bare β-Si₃N₄(101̄0) slab, etch step CH2F2(g) → CH2F (on 1 N) + F (on 1 Si), with the surface's N-Si parted (CH2F2 breaking its C-F bond), simulation cell of 1.32 nm²
functional: r²SCAN+rVV10
remark: not checked against measurements
reaction energy ΔEr (product relative to isolated reactants): -4.93 eV

F-43m phase of ZnTe with Sb-for-Te substitution at 6.25% of the Te positions (doping level 1.1×10²¹ cm⁻³), periodic dopant array, charge state q = 0, cell fixed to the undoped r2SCAN+rVV10 lattice, no SOC
functional: r2SCAN
remark: not checked against measurements
Ē(Sb p, VB) − E_VBM: -0.66 eV
bottom of the Sb p level in the valence band (above the valence band edge): -0.93 eV
highest energy of the Sb p-derived level in the valence band, above the VBM: -0.33 eV
Sb p level filling (valence band): 100 %
share on Sb of the Sb p level in the valence band: 31 %

a-In-Ga-O (cation ratio In:Ga = 2:1), Ga atom (bonded to 4 O at 1.84 to 1.91 Å), sample 6, generated by quenching, no defect introduced
functional: HSE06 on r²SCAN geometries
remark: such values missed their lab check; a learned potential made the glass
C_Q (e²qQ/h) of ⁷¹Ga: 23.2 MHz

anatase-type TiO₂ containing 2 interstitial H and 1 Ti-site Pb for every 16 formula units, minimum-energy configuration among those examined, symmetry C2, at zero applied stress, ideal anatase axes ordered a ≤ b
functional: PBEsol on r²SCAN+rVV10 geometries
remark: not checked against measurements
average oxygen Born charge along a: -3.07 e
mean oxygen dynamical effective charge along the b axis: -3.07 e
mean oxygen Born dynamical charge along c: -2.74 e
average hydrogen Born charge along a: 0.54 e
mean hydrogen dynamical effective charge along the b axis: 0.54 e
mean hydrogen Born dynamical charge along c: 0.37 e

zinc-blende GaAs (F-43m), Si on Ga's site next to a vacancy of As, charge +1, spin 1/2, about Cs symmetry, nucleus: Si with 3 As at 2.39 Å, part of the defect and with the most spin
functional: PBEsol on HSE06 geometries
remark: this charge is never the stable one
net spin within the atom's Voronoi cell: 0.351 electrons

gas-phase formation of Si(OH)₄ and HCl from SiCl(OH)₃ and H₂O by protonolysis
functional: PBE0-D3(BJ)//ωB97X-D3(BJ)
remark: the same calculation in ωB97M-V missed its lab check on activation energies; part of the path wasn't followed, so the barrier may be higher
ΔH‡(298 K) relative to separated reactants on the singlet surface: 46.9 kJ mol⁻¹

bare Co(0001), ordered monolayer of the alcohol C10H5F17O (R-OH → RO* + ½ H2, R = 1H,1H,2H,2H-perfluorodecyl)
functional: r²SCAN+rVV10 on rev-vdW-DF2 geometries
remark: not checked against measurements; a small difference, which magnifies errors
reaction energy ΔEr per molecule inserted into the monolayer (from 2.72 to 3.17 molecules/nm², negative if downhill): -2.5 eV
reaction energy ΔEr per molecule inserted into the monolayer (from 3.17 to 3.81 molecules/nm², negative if downhill): -2.0 eV

(110) CuCl, ligand transfer Cl* + BBr3 → Br* + BClBr2, which hands Br to a top Cu atom (originally bonded to 3 Cl), surface area of 1.60 nm² per cell
functional: transition-state theory on HSE06-D3(BJ)//r²SCAN+rVV10
remark: r2SCAN+rVV10 missed its lab check on barriers; the whole slab distorted, so it may not be the real surface
base-10 logarithm of the forward rate per unoccupied site in s⁻¹, from the gas at 1 Torr, 150 °C: -1.1
base-10 logarithm of the forward rate per unoccupied site in s⁻¹, from the gas at 1 Torr, 250 °C: -0.9
base-10 logarithm of the forward rate per unoccupied site in s⁻¹, from the gas at 1 Torr, 350 °C: -0.7
log10(k/s⁻¹) from the adsorbed state at 150 °C: 2.7
log10(k/s⁻¹) from the adsorbed state at 250 °C: 4.4
log10(k/s⁻¹) from the adsorbed state at 350 °C: 5.5